DFT results

Calculations on N₂H₄* → NH₂NH* + H* on Ru(0001) at a precoverage of 1.3 COD per nm² (1.59 nm² cell, cod: 1,5-cyclooctadiene) with harmonic transition-state theory on rev-vdW-DF2 (remark: this method missed its lab check on clean surfaces' barriers) yield a log10(k_f/s⁻¹) at 200 °C of 7.1, a log10(k_f/s⁻¹) at 300 °C of 8.2, a log10(k_f/s⁻¹) at 400 °C of 9.0 and a log10 of the site-normalized backward rate constant in s⁻¹ at unit coverages, 300 °C of 0.6.

With harmonic transition-state theory on r2SCAN+rVV10//rev-vdW-DF2, we obtain for the reaction HCHO* → CH2* + O* on Mo(110) precovered with 1.7 PhEt per nm² (1.75 nm² cell, PhEt: ethylbenzene) (remark: the same calculation in rev-vdW-DF2 missed its lab check on clean surfaces' barriers; the search may have missed a lower arrangement of the layer) a log10(k_f/s⁻¹) at 200 °C of 8.6, a log10(k_f/s⁻¹) at 300 °C of 9.4, a log10(k_f/s⁻¹) at 400 °C of 10.0 and a log10 of the site-normalized backward rate constant in s⁻¹ at unit coverages, 300 °C of -7.0.

With harmonic transition-state theory on optB88-vdW//rev-vdW-DF2, we obtain for the reaction Ir(MeCp)(cod)* → Ir(MeCp)* + cod* on Ir(211) precovered with 7.7 O per nm² (1.82 nm² cell, cod: 1,5-cyclooctadiene) (remark: the same calculation in rev-vdW-DF2 missed its lab check on clean surfaces' barriers; an adsorbed state may be short-lived; DFT didn't follow the whole path; may be too fast, as any rise to the separated fragments isn't counted) a log10(k_f/s⁻¹) at 200 °C of 1.9, a log10(k_f/s⁻¹) at 300 °C of 3.9 and a log10(k_f/s⁻¹) at 400 °C of 5.3.

With harmonic transition-state theory on optB88-vdW//rev-vdW-DF2, we obtain for RhH(CO)₄* dissociation to Rh(CO)₄* + H* on NH/Rh(111) with 6.0 NH species/nm² (simulation cell of 1.01 nm² in the surface plane) (remark: the same calculation in rev-vdW-DF2 missed its lab check on clean surfaces' barriers; a bond is so stretched that an adsorbate may be little more than its pieces; the layer rearranges into a higher form than its reference, and a lower one may exist; an adsorbed state may be short-lived; it may split as it lands; may be too fast, as any rise to the separated fragments isn't counted) a log10(k_f/s⁻¹) at 200 °C of 13.0, a log10(k_f/s⁻¹) at 300 °C of 13.1 and a log10(k_f/s⁻¹) at 400 °C of 13.1.